r²SCAN-D4//ωB97X-D3(BJ) run on gaseous MnCp(C2Me2)(CO), name: (2-butyne)(carbonyl)(cyclopentadienyl)manganese (remark: the singlet is spin-contaminated, so the true gap may differ much; a ground state's spin is unsure) finished: singlet–triplet splitting ΔE_ST (singlet minus triplet, no ZPE) = -0.04 eV
ωB97M-V//ωB97X-D3(BJ) run on gaseous Co(NH2)(cod), name: amido(1,5-cyclooctadiene)cobalt (remark: the singlet is spin-contaminated, so the true gap may differ much) finished: singlet–triplet splitting ΔE_ST (singlet minus triplet, no ZPE) = 0.46 eV
r²SCAN-D4//ωB97X-D3(BJ) run on gaseous CoH(cod), name: (1,5-cyclooctadiene)hydridocobalt (remark: the singlet is spin-contaminated, so the true gap may differ much; a ground state's spin is unsure) finished: singlet–triplet splitting ΔE_ST (singlet minus triplet, no ZPE) = 0.33 eV